First-principles data

SOGGA predicts that Cd2Zn3S2Se3 [R3m, No. 160] has a ΔEf of -0.59 eV atom⁻¹.
r2SCAN-L gives TiVSi2C4 [Pm, No. 6] a ΔEf of -0.10 eV atom⁻¹.
HSE06 gives IrB2 [Pmmn] a ΔEf of -0.16 eV atom⁻¹.
LDA gives RuAl2 [P4/mmm, No. 123] (remark: doubtful: it includes the strain energy of another functional's geometry) a ΔEf of -0.48 eV atom⁻¹.
rMS-RPBEl gives Ti4In3 [P6/mmm, No. 191] a ΔEf of -0.06 eV atom⁻¹.
PET-MAD-S 1.6 (machine-learned potential) gives ordered Hf0.5Ti0.5Ag [P4mm, No. 99] a ΔEf of -0.07 eV atom⁻¹.
optB88-vdW predicts that BaSr2CaSe3S [Pm, No. 6] has a ΔEf of -2.35 eV atom⁻¹.
SevenNet-l3i5 (machine-learned potential) gives PtAg5 [Cmmm, No. 65] a ΔEf of 0.02 eV atom⁻¹.
PET-MAD-S 1.6 (machine-learned potential) predicts that Mg2Cd4TeSSe4 [C2/m] has a ΔEf of -0.87 eV atom⁻¹.
LDA predicts that ScHfV2P2 [I4mm, No. 107] (remark: doubtful: it includes the strain energy of another functional's geometry) has a ΔEf of -1.18 eV atom⁻¹.
r²SCAN predicts that Pt3GeSi2 [C222, No. 21] (remark: doubtful) has a ΔEf of -0.38 eV atom⁻¹.
PBEsol gives LiAgB2O4 [I-4, No. 82] a ΔEf of -1.88 eV atom⁻¹.